First-principles data

clean anatase (101) face of TiO2, reaction MeOH → OMe* + H* (dissociative adsorption), slab area 1.16 nm² per cell by transition-state theory on HSE06-D3(BJ)//r2SCAN+rVV10 (remark: r2SCAN+rVV10 missed its lab check on barriers) -> lg(r/s⁻¹) per vacant site for reaction from the gas phase at 400 °C and 1 Torr 4.5, log10 of the rate constant (s⁻¹) for reaction from the adsorbed state at 100 °C 4.3, log10 of the rate constant (s⁻¹) for reaction from the adsorbed state at 200 °C 6.1, log10 of the rate constant (s⁻¹) for reaction from the adsorbed state at 300 °C 7.3, log10 of the rate constant (s⁻¹) for reaction from the adsorbed state at 400 °C 8.1